DFT results

compound & space group & case & method & remark & result & measured \\
\hline
Sc2HfN3 & P-3m1 & neutral Sc vacancy (V_{Sc}), supercell size: 24 atoms & HSE06 & - & electronic density of states near the Fermi level (within about 0.4 eV) 0.092 states/eV per atom & - \\
LaIr2Al3 & P6/mmm & neutral Al self-interstitial (Al_{i}), 36-site supercell, all Δμ = 0 relative to the elemental phases & PET-OMat-S (machine-learned potential) & - & ΔE_f 1.95 eV & - \\
(001)-oriented Sc3Ag2Ga4 surface & C2/m & 7.3 Å slab & HISS & doubtful: it includes the strain energy of another functional's geometry & surface energy per unit area 1.21 J/m2 & - \\
Y2Ta2C3 & C2/m & (001) surface, 16.3 Å film & r2SCAN+D3(BJ) & - & electronic density of states near the Fermi level (within about 0.2 eV) 0.433 states/eV per atom & - \\
orthorhombic BeSiN₂ & - & silver-on-beryllium substitution, 1 out of 8 & MS1 & - & net μ_spin per cell 1 μB; maximum local spin moment 0.323 μB & - \\
(0001)-oriented RhZn2Ga surface & P6_3/mmc & 4.0 Å slab & optB88-vdW & - & E_vac − E_F 4.39 eV & - \\
HoB12 & Fm-3m & (001) surface, 7.4 Å film & LDA+U+SOC & - & E_vac − E_F 5.45 eV & HoB12 (phase not stated): work function 4.43 eV (compact sample, effective value at 1900 K, thermionic emission) \\
cubic antiperovskite Ca3SnO & - & Sb at the Ca position (Sb_{Ca}), 1 in every 21 substituted & AM05 & - & calculated electronic gap between occupied and empty levels 0.000 eV & - \\
Ag2GaSnSe4 & I-4 & - & HSE06 & - & electronic density of states near the Fermi level (within about 0.4 eV) 0.299 states/eV per atom & - \\
Mg3Ag4Al & R-3m & Zn at the Al position (Zn_{Al}), 1 in every 4 substituted & r2SCAN & - & unit cell dimension a 4.611 Å; c 22.65 Å; mean dopant–neighbour distance over the 8 closest atoms 2.800 Å; relative change in mean atomic volume -0.119 % & - \\
Mg3Ir2Cu & Cmmm & - & PET-MAD-S 1.6 (machine-learned potential) & - & atomic volume 14.7 Å^3/atom & - \\
(010)-oriented Sc3SbSe2 surface & C2/c & 5.9 Å slab & r2SCAN+SOC & - & calculated band gap E_g 0.00 eV & - \\
Pt4PdZn5 & P4/mmm & - & r2SCAN+SOC & - & electronic density of states near the Fermi level (within about 0.2 eV) 0.215 states/eV per atom & - \\
D022 VPt3 & - & Zr at the Pt position (Zr_{Pt}) (site 2 of 2), 1 in every 27 substituted & PBEsol & - & electronic density of states near the Fermi level (within about 0.4 eV) 0.896 states/eV per atom; spin polarisation of the electronic states near the Fermi level 21.08 %; net μ_spin per cell 4.982 μB; maximum local spin moment 0.697 μB & - \\
Sb2Ga2STe5 & Cm & - & rev-vdW-DF2 & - & formation energy per atom -0.18 eV per atom & - \\
(001)-oriented pyrite PdN2 surface & Pa-3 & 7.3 Å slab & r2SCAN & - & calculated band gap E_g 0.00 eV & - \\
RuRhAlSi & F-43m & (110) surface, 8.3 Å film & PBEsol & - & surface energy per unit area 1.85 J/m2 & - \\
(010)-oriented BaMgAuGa2 surface & Imm2 & 11.4 Å slab & r2SCAN & - & electronic density of states near the Fermi level (within about 0.2 eV) 0.574 states/eV per atom & - \\
wolframite-type ZnWO4 & - & La at the W position (La_{W}), 1 in every 4 substituted & DD-r2SCANH & - & net μ_spin per cell 3 μB; maximum local spin moment 0.808 μB & - \\
La2PtSi2 & C2/m & - & PBEsol & - & B_0 81 GPa & - \\
Fe3Ru5Co2Ni4 & Amm2 & - & PET-OMat-S (machine-learned potential) & - & Debye temperature Θ_D from the average sound velocity 471.6 K & - \\
Ni4ZnO5 & C2/m & - & PBEsol & not the ground state & maximum local spin moment 1.421 μB & - \\
(110)-oriented GaAl2As3 surface & Cmc2_1 & 12.0 Å slab & r2SCAN & - & calculated band gap E_g 1.81 eV & - \\
Cu2NiSnO4 & P2/m & Co at the Cu position (Co_{Cu}) (site 2 of 2), doped with 6.25% cobalt & WC & - & net μ_spin per cell 18 μB; maximum local spin moment 2.010 μB & - \\